compound & method & valence band offset E$_v$(XeF$_4$) − E$_v$(Ba$_2$CaWO$_6$) [eV] & conduction band offset E$_c$(XeF$_4$) − E$_c$(Ba$_2$CaWO$_6$) [eV] \\
\hline
monoclinic XeF$_4$(10$\bar{2}$) on a tetragonal Ba$_2$CaWO$_6$(112) substrate & r2SCAN+rVV10 with HSE06 band edges & -0.45 & -0.04 \\